DFT results

Calculations on Ag at the Σ11 (113) symmetric tilt boundary about [1-10] in fcc Cu (sitting substitutionally on Cu positions, solute excess counted as 1.18 solute atoms per nm²) with LAK + Landauer transport (remark: the same calculation in r2SCAN missed its lab check on pure metals' clean boundaries; may not be converged) yield an excess specific resistance relative to the clean boundary of 0.0036 fΩ m², a RA product of 0.0706 fΩ m², a mean electron reflectivity of 7.40 % and a specific Landauer conductance (per unit area) of 1.048 ×10¹⁵ S/m².
With r2SCAN + Landauer transport, we obtain for Ti at the Σ3 (111)[1-10] symmetric tilt grain boundary in bcc Mo (substituting for Mo, 1.45 solute atoms per nm²) (remark: this method missed its lab check on pure metals' clean boundaries; the solute hardly binds there; the solute's site lies off the boundary plane; may not be converged) an excess specific resistance relative to the clean boundary of -0.009 fΩ m², a RA product of 0.777 fΩ m², a mean electron reflectivity of 48.5 % and a specific Landauer conductance (per unit area) of 0.6235 ×10¹⁵ S/m².
Calculations on S at the Σ5 (310)[001] symmetric tilt grain boundary of Ir (fcc) (interstitial solute, 1.07×10¹⁴ atoms/cm²) with LAK + Landauer transport (remark: the same calculation in r2SCAN missed its lab check on pure metals' clean boundaries; may not be converged) yield an excess specific resistance relative to the clean boundary of -0.009 fΩ m², a RA product of 0.811 fΩ m², a mean electron reflectivity of 62.0 % and a specific Landauer conductance (per unit area) of 0.7648 ×10¹⁵ S/m².
With r2SCAN + Landauer transport, we obtain for tantalum at a Σ5 (001) twist grain boundary in face-centered cubic rhodium (sitting substitutionally on Rh positions, solute excess counted as 2.77 solute atoms per nm²) (remark: this method missed its lab check on pure metals' clean boundaries; the solute changed the boundary's structure; may not be converged) an excess specific resistance relative to the clean boundary of 0.111 fΩ m², a RA product of 0.509 fΩ m², a mean electron reflectivity of 54.8 % and a specific Landauer conductance (per unit area) of 1.076 ×10¹⁵ S/m².
With PBEsol + Landauer transport, we obtain for Mn substituting for Cu at the (211) twin boundary in θ-CuAl2 (number of solute atoms per unit GB area = 1.36 nm⁻²) (remark: the same calculation in r2SCAN missed its lab check on pure metals' clean boundaries; may include another fault beside the boundary; what a magnetic solute adds depends strongly on the functional; the functionals differ on the solute's moment; may not be converged) an excess specific resistance relative to the clean boundary of 0.124 fΩ m², a RA product of 0.990 fΩ m², a mean electron reflectivity of 49.4 % and a specific Landauer conductance (per unit area) of 0.4990 ×10¹⁵ S/m².
With PBEsol + Landauer transport, we obtain for tungsten replacing silicon at a (112)[1-10] symmetrical tilt boundary in C11b MoSi2 (number of solute atoms per unit GB area = 1.22 nm⁻²) (remark: the same calculation in r2SCAN missed its lab check on pure metals' clean boundaries; may not be converged; sensitive to the cell, as the crystal has few channels) an excess specific resistance relative to the clean boundary of -5.1 fΩ m², a RA product of 8.65 fΩ m², a mean electron reflectivity of 55.5 % and a specific Landauer conductance (per unit area) of 0.06420 ×10¹⁵ S/m².
With r2SCAN + Landauer transport, we obtain for P substituting for Al at the Σ9 (221)[1-10] symmetric tilt grain boundary in CsCl-type RuAl (3.75 solute atoms per nm²) (remark: this method missed its lab check on pure metals' clean boundaries; may not be converged) an excess specific resistance relative to the clean boundary of 0.185 fΩ m², a RA product of 1.04 fΩ m², a mean electron reflectivity of 58.8 % and a specific Landauer conductance (per unit area) of 0.5679 ×10¹⁵ S/m².
With r2SCAN + Landauer transport, we obtain for Mn at the (10-12)[1-210] symmetric tilt boundary in hexagonal close-packed Ru (sitting substitutionally on Ru positions, solute excess counted as 2.92 solute atoms per nm²) (remark: this method missed its lab check on pure metals' clean boundaries; what a magnetic solute adds depends strongly on the functional; the functionals differ on the solute's moment; may not be converged) an excess specific resistance relative to the clean boundary of -0.002 fΩ m², a RA product of 0.542 fΩ m², a mean electron reflectivity of 48.5 % and a specific Landauer conductance (per unit area) of 0.8950 ×10¹⁵ S/m².
Calculations on rhodium in place of aluminum at an asymmetric 52.2° Σ75 (3 -4 0)/(2 -11 10) grain boundary in RhAl with the CsCl structure (lowest-energy of the configurations sampled, 1.5 antisite atoms nm⁻²) with LAK + Landauer transport (remark: the same calculation in r2SCAN missed its lab check on pure metals' clean boundaries; includes any change in the boundary's own structure) yield an excess specific resistance relative to the clean boundary of -1.11 fΩ m².
Calculations on substitutional Ag (Ni site) at the (110) twin boundary of NiSi in the MnP structure (number of solute atoms per unit GB area = 1.47 nm⁻²) with LAK + Landauer transport (remark: the same calculation in r2SCAN missed its lab check on pure metals' clean boundaries; may not be converged) yield an excess specific resistance relative to the clean boundary of 0.040 fΩ m², a RA product of 1.22 fΩ m², a mean electron reflectivity of 42.3 % and a specific Landauer conductance (per unit area) of 0.3458 ×10¹⁵ S/m².
Calculations on substitutional Ni on Al sites at the Σ3 (112)[1-10] STGB in CsCl-structured NiAl (number of solute atoms per unit GB area = 4.98 nm⁻²) with r2SCAN + Landauer transport (remark: this method missed its lab check on pure metals' clean boundaries; the solute changed the boundary's structure; may not be converged) yield an excess specific resistance relative to the clean boundary of 0.203 fΩ m², a RA product of 0.494 fΩ m², a mean electron reflectivity of 34.1 % and a specific Landauer conductance (per unit area) of 0.6896 ×10¹⁵ S/m².
With LDA + Landauer transport, we obtain for Mn substituting for Al at the Σ5 (210)[001] symmetric tilt grain boundary in L12 Al3Sc (2.68 solute atoms per nm²) (remark: the same calculation in r2SCAN missed its lab check on pure metals' clean boundaries; what a magnetic solute adds depends strongly on the functional; may not be converged) an excess specific resistance relative to the clean boundary of 0.8 fΩ m², a RA product of 2.29 fΩ m², a mean electron reflectivity of 56.9 % and a specific Landauer conductance (per unit area) of 0.2488 ×10¹⁵ S/m².